one Re adatom on free-standing graphene containing a V3 triple vacancy, TS for passing through the sheet by r2SCAN+rVV10 (remark: the spin state depends on the k-mesh) → Hirshfeld magnetic moment of Re 1.60 μ_B, total magnetic moment 1.01 μ_B
lone rhenium atom on a free-standing one-layer 1T-HfS2 membrane with two S vacancies, one in each face and as near each other as possible, TS for passing through the sheet by r2SCAN+rVV10 (remark: the spin state depends on the k-mesh) → Hirshfeld magnetic moment of Re 0.68 μ_B, total magnetic moment 1 μ_B
Re single atom on pristine 1H-phase NbS2 monolayer, free-standing, at its adsorption site by rev-vdW-DF2 → Hirshfeld magnetic moment of Re 0.00 μ_B, total magnetic moment 0 μ_B